First-principles data

monoclinic BaTiAs₂O₈ (C2/m, no. 12)
functional: LDA
calculated widest gap near the Fermi level: 2.613 eV
calculated gap between filled and empty levels: 2.613 eV

stillwellite-type PbBPO₅, neutral Li interstitial, supercell size: 24 atoms
functional: r2SCAN+rVV10
calculated widest gap near the Fermi level: 3.160 eV
calculated gap between filled and empty levels: 0.678 eV